DFT (r2SCAN) predicts that Re$_4$W$_2$NbTa$_2$ in I4/mmm has a V/N of 16.0 Å³ per atom.